Computed values

- Ag3CuIn8 (C222, #21), -4.5% biaxial strain in the (001) plane: r²SCAN+D3(BJ) (remark: doubtful) DOS near EF (about ±0.4 eV) 0.323 states/eV per atom